Calculated properties

When hexagonal Sb2Te (+1.5% uniaxial deformation along [11-20]) is calculated with r²SCAN+D3(BJ), the volume is 32 Å³ per atom.